Crystal & Symmetry & Case & Method & Remark & Result \\
\hline
hafnium zirconate & No. 7 & Ta_Hf–La_Zr, polar orthorhombic phase, Hf and Zr in alternate (001) planes, charge +1, spin 1/2, about C1 symmetry, nucleus: Ta with 7 O at 1.93 to 2.24 Å, part of the defect, 5.12 Å from the atom with the most spin & PBEsol on HSE06 geometries & a lower, rearranged state exists & N↑ − N↓ in the atom's Voronoi cell 0.000 electrons \\
α-quartz SiO2 & P3221 & Zr on Si's site next to interstitial Cu, charge 0, spin 1/2, about C1 symmetry & r2SCAN on HSE06 geometries & this charge is never the stable one & N↑ − N↓ summed over all Cu atoms 0.42 electrons; N↑ − N↓ summed over all O atoms 0.36 electrons; N↑ − N↓ summed over all Si atoms 0.01 electrons; N↑ − N↓ summed over all Zr atoms 0.20 electrons \\
bixbyite diindium trioxide & - & Fᵢ–Vac_In, In site with 6 O ligands, mean bond length 2.19 Å, net spin moment 1 μB when the charge is -1 and 0 μB when it is -2 & r²SCAN & one charge is never the lowest (negative U); the same atoms are lower as another defect; it has rearranged away from the named sites & mass-weighted structural difference ΔQ = (Σ mi ΔR_i²)^½ between charge states -1 and -2 13.02 amu^½ Å; maximum atomic displacement between charge states -1 and -2 2.11 Å \\
wurtzite AlN(0001) capacitor with Ru(0001) electrodes under short-circuit boundary conditions & - & 8 cation planes thick, hcp Ru strained to fit the film, abrupt single-domain model, with 1/3 N added for each outermost cation at its top interface, polarized toward the top interface & PBEsol on r2SCAN+rVV10 geometries & not checked against measurements; sensitive to the k-mesh in the reference capacitor & change in the top electron barrier on going from the stoichiometric to the off-stoichiometric interface -0.19 eV \\
MgO & Fm-3m & Sn on Mg's site, charge +1, spin 1/2, about Oh symmetry, nucleus: Sn with 6 O at 2.18 Å, part of the defect and with the most spin & DD-PBE0 on HSE06 geometries & this charge is never the stable one; the isotropic part lacks core polarization & isotropic component of the tin-119 hyperfine tensor -25553 MHz; anisotropic ¹¹⁹Sn hyperfine coupling constant b (A∥ = a + 2b) 0.00 MHz \\
sapphire (aluminum(III) oxide) & - & Hᵢ–C_O, total spin moment of 1 μB in the -2 charge state and 0 μB in the -3 charge state & HSE & one charge is never the lowest (negative U); the pair isn't bound at some charges; the carrier changes its orbital on the way; from an extrapolated curve; such barriers missed their lab check, and real ones can be far lower & classical hole-capture energy barrier from the crossing of the configuration-coordinate curves, initial charge -3 0.98 eV \\
bare ruthenium (0001) substrate & - & band of the skeletal bend at C bonded to O and W (mixed with the skeletal bend at W bonded to four C and four Ru; the lower in wavenumber of 2 such; 2 modes per cell) at the reacting site after the step W(CO)5* → W(CO)4* + CO* (earlier: W(CO)6 dissociates at its bond to CO), supercell cross-section 1.0 nm² & GGA-PBEsol & such values missed their lab check in r2SCAN+rVV10; the product may have lower forms & mean harmonic wavenumber weighted by IR intensity 375 cm⁻¹ \\
Pd2Si & P-62m & Ca on Si's site, the lowest of the inequivalent sites, rich limits set by the pure elements or spontaneous vacancies, ignoring other compounds & PBEsol on r2SCAN geometries & not checked against measurements & Ca impurity formation energy in the Pd-rich limit, referenced to bulk Ca -0.95 eV; Ca impurity formation energy in the Si-rich limit, referenced to bulk Ca 1.35 eV \\
one Hf atom on free-standing monolayer 1H-MoS₂ with O substituting both S atoms of one column & - & TS for passing through the sheet & r2SCAN+rVV10 & - & atom–sheet distance, measured from the sheet's mid-plane 0.62 Å; Bader charge on the Hf atom 2.02 e; Hirshfeld moment on Hf 0.00 μ_B; net magnetic moment (spin) 0.0 μ_B; shortest Hf–O interatomic distance 1.95 Å; shortest Hf–Mo interatomic distance 2.56 Å \\
Ni(CH₂CHCH₂)_ads + H_ads -> Ni_ads + CH₃CHCH₂_ads on NiAl(100) (Al-terminated) & - & - & RPBE//rev-vdW-DF2 & a lower minimum lies just before the saddle & activation barrier with respect to the separately adsorbed reactants 1.35 eV \\
MgZn3Se4 & P-43m & Ga on Mg's site, an ordered alloy & HSE & - & d_min(Ga–Se), q = +1 2.43 Å; gallium displacement from the lattice site in the +1 charge state 0.00 Å \\
alpha-Ga2O3 & R-3c & As on O's site, in the growth that favours it most, with chemical potentials relative to the elements of 0 eV for As and -2.85 eV for O & r2SCAN with HSE06 band edges & an unsure finite-size correction; not checked against measurements & formation energy in the +7 charge state with the Fermi level at the valence band maximum -8.76 eV \\
InAlP₂ & No. 115 & Be_Al & r²SCAN & - & number of unpaired electrons in the 0 charge state 1; number of unpaired electrons in the -1 charge state 0.0; local magnetic moment on the Be atom in charge state 0, within its PAW sphere 0.00 μ_B \\
F on O's site in amorphous In-Ga oxide (In:Ga = 1:2) & - & at an O site originally bonded to Ga at 1.89 Å, Ga at 2.10 Å, In at 2.21 Å, In at 2.24 Å & HSE & a learned potential made the glass; not checked against measurements; one site in one model; may include the glass's own relaxation & Fermi level, counted upwards from the conduction band minimum, at which the ion takes two electrons and parts into a neutral O vacancy and a distant ion (charge +1) 0.51 eV \\
decomposition of AlH(CH₃)₂* to AlH(CH₃)* + CH₃* on Cl-covered Al/Sc-terminated Al₃Sc(111) at 8.6 Cl/nm² & - & cell cross-section 1.16 nm^2 & harmonic transition-state theory on rev-vdW-DF2 & this method missed its lab check on clean surfaces' barriers & log10 of the forward rate constant in s⁻¹ at 200 °C -0.7; log10 of the forward rate constant in s⁻¹ at 300 °C 1.5; log10 of the forward rate constant in s⁻¹ at 400 °C 3.0 \\
amorphous 1:3:2 indium-gallium-zinc oxide & - & O atom (neighbours Ga at 1.86 Å (which has 4 O), Ga at 1.91 Å (4 O), Ga at 1.93 Å (4 O)), undefected host, quenched structure no. 5, broadening width 1 eV, energies corrected to reproduce the experimental peak in ZnO & r2SCAN with half a core hole & not checked against measurements; a learned potential made the glass & O K-edge XAS cross section at the maximum of the sole peak 1.38 Mb \\
θ-TaN & P-6m2 & Re migration by the vacancy mechanism, path: the lowest for long-range travel within one plane, on Ta's site, paired with a vacancy of Ta & r²SCAN & a rival form or path lies close; not checked against measurements & ΔP_min, lowest principal value of the transition-state elastic dipole tensor less the orientational average of the ground-state one (P > 0 for expansion) 7.7 eV; intermediate principal value of the saddle-point elastic dipole tensor relative to the orientation-averaged ground state (positive = expansive) 10.8 eV; maximum eigenvalue of the elastic dipole difference P_saddle − ⟨Pgs⟩, with ⟨ ⟩ the average over orientations (positive = expansive) 20.6 eV \\
tungsten silicide & No. 139 & Ir dissolved, rich limits from the elemental reference phases or the onset of spontaneous vacancy formation, neglecting secondary compound phases & r²SCAN & not checked against measurements; may not be converged with the cell's size; this route is in doubt & equilibrium Ea for interstitial diffusion from the ground-state site, W-rich 6.93 eV; equilibrium Ea for interstitial diffusion from the ground-state site, Si-rich 7.87 eV \\
wurtzite AlN & P63mc & interstitial Co, charge +1, 2 unpaired electrons, no free-carrier scattering, 1e20 defects/cm³ & PBEsol (partly with r2SCAN force constants) + T-matrix and Boltzmann transport & the same calculation in r2SCAN missed its lab check on dopants that give free carriers; the defect's scattering is probably a little low; leaves out scattering by the defect's spin or reorientation & ⟨τph-def⁻¹⟩ at 2 THz (IFC perturbation only) 0.11 ns⁻¹; ⟨τph-def⁻¹⟩ at 3 THz (IFC perturbation only) 0.67 ns⁻¹; ⟨τph-def⁻¹⟩ at 4 THz (IFC perturbation only) 2.6 ns⁻¹; ⟨τph-def⁻¹⟩ at 6 THz (IFC perturbation only) 36 ns⁻¹; ⟨τph-def⁻¹⟩ at 8 THz (IFC perturbation only) 90 ns⁻¹; ⟨τph-def⁻¹⟩ at 12 THz (IFC perturbation only) 100 ns⁻¹ \\
Zn₂SiO₄ in the amorphous state & - & reaction Si-O + NH3 → Si-NH2 + H-O of one molecule with one Si-O bond, at a representative 1.63 Å Si–O bond, with the attacked Si coordinated by 4 O, and the leaving O by 1 Si and 2 Zn at 124° and 129° to that bond & rev-vdW-DF2 on r2SCAN+rVV10 geometries & not checked against measurements; a learned potential made the glass; other bonds change too; the search is unsure in glasses with a metal; counted from a lower form of the glass & pre-reactive complex energy relative to the separated reactants (free molecule and empty glass) 0.13 eV \\
amorphous indium-zinc oxide (1:1 In:Zn) & - & O atom (bonded to 4 In; 3.24 Å from the defect) at an O vacancy (charge +2; the missing O was bonded to 2 In and 2 Zn; nearest metals Zn at 2.4 Å, In at 2.5 Å, Zn at 2.7 Å, In at 2.8 Å and Zn at 2.9 Å) & LAK on r2SCAN geometries & such values missed their lab check; a learned potential made the glass & ¹⁷O quadrupole coupling C_Q (eQV_zz/h) -1.65 MHz \\
HfO₂:Al,V (9.38 and 9.38 cat%, respectively) in the monoclinic P21/c phase & - & zero pressure, one Hf₂₆Al₃V₃O₆₄ SQS & DFT-LDA & - & mean static dielectric constant at fixed strain 20.6; ε_min^S (static, smallest principal value) 15.8; intermediate principal value of the clamped static dielectric tensor 21.9; maximum principal value of the clamped static dielectric tensor (constant strain) 24.1 \\
the transition state of the gas-phase protolysis SiCl(NH2)3 + NH3 → Si(NH2)4 + HCl & - & singlet path, step 1 of 2 & ωB97X-D3(BJ) & - & unsigned imaginary frequency νi 107 cm⁻¹; Hirshfeld partial charge summed over the first reactant's atoms -0.34 e \\
amorphous 1:4:1 indium-gallium-zinc oxide & - & Ga atom (bonded to 4 O; 3.77 Å from the defect) at interstitial H (charge +1; as a hydroxyl; nearest metals Ga at 2.5 Å, Ga at 2.6 Å, Ga at 2.6 Å, Ga at 3.1 Å and Ga at 3.2 Å) & LAK on r2SCAN geometries & such values missed their lab check; a learned potential made the glass & ⁷¹Ga quadrupole coupling constant (C_Q) 16.4 MHz \\